Computed values

Crystal & Symmetry & Theory & Remark & Alloy formation enthalpy from the P21/c parent compounds HgCN₂ and HgCP₂ [meV per atom] \\
\hline
CHgNP & P2₁/m & r2SCAN+SOC & doubtful: it includes the strain energy of another functional's geometry & -222.7 \\